DFT results

* antiperovskite Co$_3$InN: r2SCAN formation enthalpy 0.0 eV atom⁻¹